NpK3F8 in #139 / r²SCAN / μ_0M: 0.11 T
ZnRbSbTe3 in #63 / r2SCAN+rVV10 / heat of formation: -0.6 eV atom⁻¹